Ir(111), with a quarter layer of O in fcc hollows (2×2), surface O atom (bonded to Ir, and to Hf of the adsorbate; 0.8 Å above the adsorbate-free surface's top heavy atom) beside intact adsorbed HfI4, coverage 0.98 per nm² / r²SCAN+rVV10 (remark: partly dissociated, with a bond stretched by over 18%; at best metastable, as a reacted form is lower; a bond of the surface opens) / r(O-Ir) 2.04 Å / substrate–adsorbate bond distance d(O–Hf) 1.86 Å